Q: What does DFT-PBE give for Ni$_{3}$O$_{5}$ (C2/c)?
A: The atomic volume is 9.3 Å³/atom.